Relaxed structures from a DFT study of the ligand transfer F* + SiCl4 → Cl* + SiFCl3, which hands Cl to the added Hf atom (originally bonded to 6 F) on HfF4(100) with one added HfF4 unit

They can include metastable forms and reference structures, such as a clean host or a free molecule. Learned potentials proposed many of the starting structures, and made any amorphous part.

A slab (Cl4F132Hf33Si), relaxed in r2SCAN+rVV10 with the first 54 atoms held:
170
Lattice="12.5099 0 0 -3.1301 12.1119 0 0 0 32.5" pbc="T T F"
F 6.862 3.337 6
F -0.847 4.198 6.009
F -0.958 9.393 6
F 3.844 10.254 6.009
F 12.185 1.041 6.611
F 3.534 3.062 6.595
F 4.365 7.097 6.611
F 8.224 9.118 6.595
F 9.27 5.714 6.898
F 1.45 11.769 6.898
F 7.005 0.626 7.086
F -0.815 6.682 7.086
F 9.272 3.13 7.294
F 1.452 9.186 7.294
Hf 7.364 2.529 7.61
Hf 10.753 4.718 7.566
Hf -0.456 8.585 7.61
Hf 2.933 10.774 7.566
F 1.586 2.205 8.095
F 6.276 8.261 8.095
F 4.196 5.037 8.199
F 8.885 11.093 8.199
F 5.468 2.561 8.308
F 10.158 8.617 8.308
F 11.482 2.902 8.389
F 3.661 8.958 8.389
Hf -0.117 1.059 8.47
Hf 3.429 3.119 8.461
Hf 4.573 7.115 8.47
Hf 8.118 9.175 8.461
F 7.421 4.031 8.985
F -0.319 5.206 9.028
F -0.399 10.087 8.985
F 4.371 11.262 9.028
F 1.973 4.347 9.243
F 6.662 10.404 9.243
F 10.512 0.708 9.254
F 3.602 1.217 9.28
F 8.157 1.512 9.276
F 6.129 6.044 9.302
F 2.691 6.764 9.254
F 8.292 7.274 9.28
F 0.337 7.568 9.277
F -1.691 12.1 9.302
F 9.638 5.04 9.384
F 1.818 11.096 9.384
F 0.243 1.979 10.409
F 4.248 3.604 10.396
Hf 7.881 5.522 10.368
Hf 1.084 5.927 10.354
F 4.932 8.034 10.41
F 8.938 9.661 10.396
Hf 0.06 11.578 10.368
Hf 5.774 11.983 10.354
F 7.173 0.326 11.424
F 6.287 4.593 11.421
F 2.769 5.389 11.433
F -0.662 6.383 11.408
F 0.86 9.926 11.394
F 5.283 10.254 11.446
F -1.52 10.652 11.414
F 7.445 11.443 11.423
F 4.665 0.386 11.501
F 2.288 0.932 11.512
F 9.454 1.522 11.51
F 8.678 3.911 11.456
F 0.61 4.202 11.473
F 9.349 6.428 11.523
F 6.974 6.97 11.52
F 1.63 7.556 11.526
F -0.018 0.388 12.292
Hf 0.913 2.27 12.338
Hf 4.386 4.421 12.319
F 4.692 6.434 12.338
Hf 5.608 8.326 12.331
F 7.474 9.127 12.345
Hf 9.072 10.48 12.298
F 2.795 3.076 12.391
F 5.197 2.573 12.728
F 3.615 8.599 12.737
F 9.861 8.624 12.726
F 11.438 2.584 12.765
F 2.577 10.796 12.97
Hf 5.97 0.703 13.123
F 7.563 2.051 13.131
Hf 9.422 2.867 13.122
F 10.335 4.76 13.138
Hf 10.654 6.777 13.138
F -0.261 8.146 13.127
Hf 1.617 8.942 13.081
F -0.136 5.767 13.837
F 0.321 10.35 13.834
F 8.037 4.219 13.944
F 5.656 4.763 13.947
F 5.596 9.681 13.92
F -2.145 10.825 13.896
F 4.06 0.557 13.968
F 9.738 0.942 13.99
F 1.556 1.164 13.992
F 0.968 3.578 14.005
F 3.157 4.906 14.031
F 8.691 6.601 14.002
F 6.28 7.279 14.037
F 7.877 10.925 13.966
F 4.451 11.83 14.011
F 1.919 7.114 14.075
F 2.42 9.395 15.036
Hf -0.661 11.709 15.037
F 6.112 1.426 15.088
F 10.043 3.157 15.058
Hf 1.405 5.305 15.077
Hf 7.149 5.687 15.084
F -1.73 7.416 15.056
Hf 6.158 11.306 15.089
F -0.93 9.795 15.862
F 2.84 1.297 16.15
F -0.244 4.394 16.075
F 6.98 9.683 16.063
F 1.088 11.316 16.148
F 8.422 0.76 16.214
F 6.706 3.863 16.17
F 8.82 5.144 16.185
F 5.391 6.036 16.175
F 0.433 6.757 16.151
F 4.52 10.435 16.173
F -2.263 11.909 16.316
F 2.195 3.862 16.408
F 2.8 6.286 16.382
F 7.539 7.226 16.43
F 7.607 12.058 16.362
Hf 2.593 10.2 16.932
Hf 6.965 1.985 16.984
Hf 10.441 4.097 16.972
F 11.328 2.216 17.052
Hf -0.918 8.055 17.096
F 1.097 8.851 17.106
F 4.927 2.321 17.178
F 10.746 6.106 17.235
F 9.605 8.476 17.222
F 6.303 0.02 17.351
F 8.758 2.933 17.374
F 3.616 8.509 17.576
Hf 3.028 2.582 17.83
Hf 4.185 6.525 17.833
Hf 12.093 0.471 17.879
F 1.067 1.985 17.919
Hf 7.575 8.738 17.896
F 4.091 4.515 17.964
F 8.552 10.556 18.139
F -0.938 9.828 18.33
F 5.958 7.242 18.381
F 6.106 9.783 18.545
F 3.453 0.682 18.586
F 1.694 10.672 18.705
F 10.698 4.041 18.829
F -0.364 7.43 18.79
F 6.842 2.099 18.859
F -2.058 11.945 19.12
F 10.932 0.81 19.313
F 3.338 6.555 19.501
F 8.288 8.021 19.496
F 2.776 3.066 19.624
Hf -0.17 11.088 19.758
F -2.009 10.068 20.76
F 2.771 0.242 21.139
Cl 0.852 9.531 21.195
Cl 7.814 10.282 21.783
Si 9.697 9.682 22.119
Cl 9.88 7.71 22.351
Cl -1.966 10.712 23.607

A slab (Cl4F132Hf33Si), relaxed in r2SCAN+rVV10 with the first 54 atoms held:
170
Lattice="12.5099 0 0 -3.1301 12.1119 0 0 0 32.5" pbc="T T F"
F 6.862 3.337 6
F -0.847 4.198 6.009
F -0.958 9.393 6
F 3.844 10.254 6.009
F 12.185 1.041 6.611
F 3.534 3.062 6.595
F 4.365 7.097 6.611
F 8.224 9.118 6.595
F 9.27 5.714 6.898
F 1.45 11.769 6.898
F 7.005 0.626 7.086
F -0.815 6.682 7.086
F 9.272 3.13 7.294
F 1.452 9.186 7.294
Hf 7.364 2.529 7.61
Hf 10.753 4.718 7.566
Hf -0.456 8.585 7.61
Hf 2.933 10.774 7.566
F 1.586 2.205 8.095
F 6.276 8.261 8.095
F 4.196 5.037 8.199
F 8.885 11.093 8.199
F 5.468 2.561 8.308
F 10.158 8.617 8.308
F 11.482 2.902 8.389
F 3.661 8.958 8.389
Hf -0.117 1.059 8.47
Hf 3.429 3.119 8.461
Hf 4.573 7.115 8.47
Hf 8.118 9.175 8.461
F 7.421 4.031 8.985
F -0.319 5.206 9.028
F -0.399 10.087 8.985
F 4.371 11.262 9.028
F 1.973 4.347 9.243
F 6.662 10.404 9.243
F 10.512 0.708 9.254
F 3.602 1.217 9.28
F 8.157 1.512 9.276
F 6.129 6.044 9.302
F 2.691 6.764 9.254
F 8.292 7.274 9.28
F 0.337 7.568 9.277
F -1.691 12.1 9.302
F 9.638 5.04 9.384
F 1.818 11.096 9.384
F 0.243 1.979 10.409
F 4.248 3.604 10.396
Hf 7.881 5.522 10.368
Hf 1.084 5.927 10.354
F 4.932 8.034 10.41
F 8.938 9.661 10.396
Hf 0.06 11.578 10.368
Hf 5.774 11.983 10.354
F 7.173 0.326 11.425
F 6.286 4.595 11.421
F 2.769 5.391 11.435
F -0.662 6.378 11.409
F 0.858 9.935 11.407
F 5.284 10.254 11.446
F -1.52 10.651 11.412
F 7.447 11.444 11.423
F 4.67 0.388 11.496
F 2.289 0.931 11.513
F 9.452 1.522 11.51
F 8.675 3.909 11.453
F 0.612 4.201 11.473
F 9.347 6.428 11.527
F 6.973 6.971 11.52
F 1.632 7.56 11.519
F -0.015 0.387 12.293
Hf 0.913 2.27 12.337
Hf 4.385 4.421 12.319
F 4.69 6.436 12.342
Hf 5.609 8.326 12.33
F 7.476 9.128 12.346
Hf 9.073 10.48 12.297
F 2.793 3.076 12.389
F 5.194 2.573 12.733
F 3.615 8.604 12.731
F 9.862 8.624 12.723
F 11.438 2.584 12.761
F 2.567 10.797 12.986
Hf 5.969 0.702 13.122
F 7.562 2.052 13.138
Hf 9.422 2.868 13.12
F 10.334 4.76 13.131
Hf 10.654 6.778 13.142
F -0.258 8.139 13.112
Hf 1.619 8.937 13.084
F -0.145 5.765 13.847
F 8.04 4.222 13.943
F 5.657 4.764 13.946
F 5.599 9.679 13.919
F 0.319 10.319 13.874
F -2.136 10.82 13.895
F 4.044 0.55 13.951
F 9.743 0.945 13.988
F 1.553 1.169 13.995
F 0.965 3.58 14.005
F 3.16 4.898 14.034
F 8.7 6.601 14.016
F 6.286 7.277 14.036
F 7.882 10.929 13.965
F 4.457 11.828 14
F 1.921 7.101 14.062
F 2.433 9.373 15.038
Hf -0.662 11.714 15.039
F 6.098 1.41 15.09
F 10.05 3.163 15.054
Hf 1.405 5.303 15.079
Hf 7.147 5.685 15.086
F -1.72 7.451 15.053
Hf 6.161 11.307 15.085
F -0.947 9.839 15.933
F -0.237 4.399 16.085
F 0.436 6.769 16.135
F 6.989 9.684 16.052
F 1.113 11.329 16.126
F 8.417 0.763 16.197
F 2.842 1.292 16.16
F 6.701 3.853 16.163
F 8.811 5.135 16.194
F 5.39 6.032 16.177
F 4.523 10.435 16.165
F -2.284 11.942 16.295
F 2.195 3.857 16.412
F 2.798 6.283 16.381
F 7.536 7.224 16.433
F 7.596 12.063 16.37
Hf 2.598 10.202 16.923
Hf 6.965 1.982 16.983
F 11.343 2.22 17.045
Hf 10.441 4.093 16.969
Hf -0.914 8.047 17.11
F 1.085 8.87 17.1
F 4.926 2.314 17.185
F 10.74 6.105 17.216
F 9.605 8.462 17.245
F 6.32 0.016 17.362
F 8.762 2.922 17.367
F 3.608 8.508 17.576
Hf 3.029 2.584 17.838
Hf 4.18 6.525 17.834
Hf 12.095 0.47 17.878
F 1.071 1.978 17.943
Hf 7.569 8.739 17.896
F 4.093 4.513 17.964
F 8.548 10.558 18.138
F 5.95 7.243 18.381
F -0.961 9.758 18.428
F 6.093 9.789 18.517
F 3.446 0.685 18.6
F 1.681 10.69 18.683
F 10.691 4.044 18.827
F -0.297 7.361 18.756
F 6.846 2.11 18.857
F -2.056 11.918 19.119
F 10.917 0.828 19.295
F 3.329 6.549 19.499
F 8.252 8.043 19.513
F 2.782 3.073 19.631
Hf -0.157 11.085 19.769
F -1.958 10.189 20.986
F 2.802 0.237 21.162
Cl 0.917 9.522 21.155
Cl 12.012 0.123 22.206
Si 9.796 10.469 22.4
Cl 8.498 8.963 22.609
Cl -1.335 10.476 23.845
